Calculated properties

- NO occupying one S site in an unsupported 1T-phase HfS$_2$ monolayer: r2SCAN+rVV10 (remark: not checked against measurements) formation energy when neutral (from N2 gas, O2 gas and α-S) -0.87 eV
- thermal ALD of Ru on Ru(10-15) using Ru(acac)3 and HCOOH, doses: 10 Pa for 2 s then 100 Pa for 10 s, with 5 s purges, acac: acetylacetonate: a mean-field microkinetic model on RPBE//rev-vdW-DF2 (worse than guessing on published processes) (remark: this model missed its lab check; every site acts as a step edge in the model; the precursor already loosens a ligand as it lands; the model has no sink for the precursor's carbon, so any that stays limits growth; no growth of Ru; that may be false, as this functional puts deposition too far uphill) net GPC (Ru, 100 °C) 0.0090 atoms/nm²
- ordered In$_{0.5}$Al$_{0.5}$P [P-4m2, no. 115], substitutional Er on the Al site: r2SCAN with HSE06 band edges only stable charge state q 0.00 e
- zinc-blende Ge$_{0.5}$Si$_{0.5}$, substitutional Er on the Ge site, chemically ordered cell, 1E20 defects/cc, each of charge +1, Er relaxes away from the substitutional site, carrier scattering of phonons omitted: r2SCAN + T-matrix and Boltzmann transport (remark: this method missed its lab check on dopants that give free carriers; the real, disordered material conducts heat much less well; sensitive to a small gap between the defect's levels) lattice contribution to the thermal conductivity at 200 K 37.4 W/(m K), lattice contribution to the thermal conductivity at 400 K 23.4 W/(m K), lattice contribution to the thermal conductivity at 600 K 18.5 W/(m K)